Simulation summary

1. Cl-doped amorphous Ga-Zn-O (one Cl_O, Ga:Zn = 1:1), at an O site originally bonded to Ga at 1.84 Å, Ga at 1.86 Å, Zn at 1.94 Å: r2SCAN (remark: a learned potential made the glass; not checked against measurements; one site in one model) O vacancy filling energy relative to ½Cl2 (q = 0 empty, q = +1 filled, EF at the CBM, negative if exothermic) -1.43 eV, O vacancy filling energy relative to ½Cl2 (q = +2 empty, q = +1 filled, EF at the CBM, negative if exothermic) -2.09 eV
2. Pb-doped Cu Σ5 (310)[001] symmetric tilt grain boundary (fcc), one solute atom per 0.81 nm²: PBEsol (remark: the same calculation in r2SCAN missed its lab check) E_seg,min (from a bulk Cu substitutional site, negative if bound) -1.42 eV